First-principles data

α-In2Se3-type single layer of AlInSSe2 whose five atomic planes run Se, Al, S, In, Se from the bottom up, the polar form is the one with its fourfold metal below, in a form with sixfold metals and the middle anion off-centre, on its own relaxed lattice
functional: DFT-PBEsol
remark: not checked against measurements
E − E_polar: 129.54 meV per 5-atom cell

an α-In2Se3-type monolayer of In2Te3, in a form with sixfold metals and the middle anion off-centre, on the polar form's lattice
functional: r2SCAN+rVV10
remark: not checked against measurements
E − E_polar: 51.25 meV per 5-atom cell

Al2O3 analogue of monolayer α-In2Se3, in a form with sixfold metals and the middle anion off-centre, on its own relaxed lattice
functional: DFT-r2SCAN
remark: not checked against measurements
E − E_polar: -36.57 meV per 5-atom cell

an α-In2Se3-type monolayer of GaInSe3 (Se-Ga-Se-In-Se from the bottom), the polar form is the one with its fourfold metal below, in a form with sixfold metals and the middle anion centred (AbCaB), on the polar form's lattice
functional: DFT-r2SCAN
remark: not checked against measurements
E − E_polar: 591.40 meV per 5-atom cell

an α-In2Se3-type monolayer of Al2Se2Te (Se-Al-Te-Al-Se from the bottom), in a form with sixfold metals and the middle anion centred (AbCaB), on the polar form's lattice
functional: DFT (LDA)
remark: not checked against measurements; the gap closes away from the polar form, so it's sensitive to the k-mesh
E − E_polar: -74.67 meV per 5-atom cell

α-In2Se3-type monolayer Ga2S2Se (S-Ga-Se-Ga-S, bottom to top), in a form with both metals fourfold, on its own relaxed lattice
functional: DFT-PBEsol
remark: not checked against measurements
E − E_polar: 87.03 meV per 5-atom cell

monolayer In2SSe2 in the α-In2Se3 structure with atomic sequence S–In–Se–In–Se from bottom to top, the polar form is the one with its fourfold metal below, in a form with sixfold metals and the middle anion centred (AbCaB), on its own relaxed lattice
functional: DFT-PBEsol
remark: not checked against measurements
E − E_polar: -26.47 meV per 5-atom cell

monolayer Al2S2Se in the α-In2Se3 structure with atomic sequence S–Al–S–Al–Se from bottom to top, the polar form is the one with its fourfold metal below, in a form with sixfold metals and the middle anion centred (AbCaB), on its own relaxed lattice
functional: DFT-r2SCAN
remark: not checked against measurements
E − E_polar: 345.15 meV per 5-atom cell

monolayer Ga2SSe2 in the α-In2Se3 structure with atomic sequence S–Ga–Se–Ga–Se from bottom to top, the polar form is the one with its fourfold metal below, in a form with the polarity reversed, on its own relaxed lattice
functional: r2SCAN+rVV10
remark: not checked against measurements
E − E_polar: 31.55 meV per 5-atom cell

an α-In2Se3-type monolayer of AlGaSe2Te (Se-Al-Te-Ga-Se from the bottom), the polar form is the one with its fourfold metal below, in a form that is polar, but stacked as AbBaC, on its own relaxed lattice
functional: r2SCAN+rVV10
remark: not checked against measurements; rough, as the gap is nearly or fully closed; the gap closes away from the polar form, so it's sensitive to the k-mesh; the polar form is unstable
E − E_polar: -19.21 meV per 5-atom cell

an α-In2Se3-type monolayer of AlInS2Se (S-Al-Se-In-S from the bottom), the polar form is the one with its fourfold metal below, in the reversed form with its fourfold metal above, on the polar form's lattice
functional: DFT-r2SCAN
remark: not checked against measurements
E − E_polar: 153.00 meV per 5-atom cell
vacuum-to-vacuum electrostatic potential step (top minus bottom): 1.565 V

an α-In2Se3-type monolayer of AlGaSSe2 (Se-Al-S-Ga-Se from the bottom), the polar form is the one with its fourfold metal below, in a form that is polar, but stacked as AbBaC, on its own relaxed lattice
functional: r2SCAN+rVV10
remark: not checked against measurements; the polar form has no barrier to reversal
E − E_polar: 1.84 meV per 5-atom cell

an α-In2Se3-type monolayer of AlInSe3 (Se-Al-Se-In-Se from the bottom), the polar form is the one with its fourfold metal below, in a form that is polar, but stacked as AbBaC, on the polar form's lattice
functional: DFT-PBEsol
remark: not checked against measurements
E − E_polar: -2.35 meV per 5-atom cell

α-In2Se3-type single layer of GaInSe2Te whose five atomic planes run Se, Ga, Te, In, Se from the bottom up, the polar form is the one with its fourfold metal below, in a form with sixfold metals and the middle anion centred (AbCaB), on the polar form's lattice
functional: DFT-r2SCAN
remark: not checked against measurements; rough, as the gap is nearly or fully closed; the gap closes away from the polar form, so it's sensitive to the k-mesh
E − E_polar: 343.54 meV per 5-atom cell

1L AlGaSe3 (α-In2Se3 prototype, bottom→top Se-Al-Se-Ga-Se), the polar form is the one with its fourfold metal below, in a form with sixfold metals and the middle anion centred (AbCaB), on the polar form's lattice
functional: DFT-r2SCAN
remark: not checked against measurements
E − E_polar: 273.29 meV per 5-atom cell

an α-In2Se3-type monolayer of In2SeTe2 (Te-In-Se-In-Te from the bottom), in a form with sixfold metals and the middle anion centred (AbCaB), on the polar form's lattice
functional: DFT-PBEsol
remark: not checked against measurements; the gap closes away from the polar form, so it's sensitive to the k-mesh
E − E_polar: 308.02 meV per 5-atom cell